DFT results

YSc₂AlInN₅ (Cm); DFT (LDA) (remark: doubtful: it includes the strain energy of another functional's geometry); energy of mixing from YSc2In2N5 and YSc2Al2N5 in the Cm structure 16.86 meV/atom